DFT results

r²SCAN+rVV10 gives a monoclinic SrSiO3(10-1)/orthorhombic MgB4(100) junction an interface dipole of -0.59 eV. DFT (r2SCAN) gives CoFeTe4 [#14] a nearest neighbours (Co–Te) of 2.62 Å and a nearest neighbours (Fe–Te) of 2.67 Å.